Calculated properties

When WMoGeSi3 in Amm2 is calculated with DFT (LDA), the formation energy per atom is -0.4 eV per atom.
When Al1 As5 In4 in I-4 is calculated with DFT-r2SCAN, the formation energy per atom is -0.4 eV per atom.